Calculated properties

With r2SCAN+U, we obtain for Ag5Cu2F12 [Cm] a formation energy of -1.44 eV per atom.